DFT results

| formula | space group | functional | energy of mixing ΔE_mix (reference states: RuPt4Pd and RuNi4Pd, both in space group P4/mmm) [meV per atom] | VRH Poisson's ratio | polycrystalline longitudinal elastic wave velocity v_l [km/s] | v_t (polycrystal) [km/s] | Debye characteristic temperature from elastic data [K] |
|---|---|---|---|---|---|---|---|
| Ru2Ni7PtPd2 | #107 | GGA-PBEsol | -13.61 | 0.310 | 5.715 | 3.000 | 436.0 |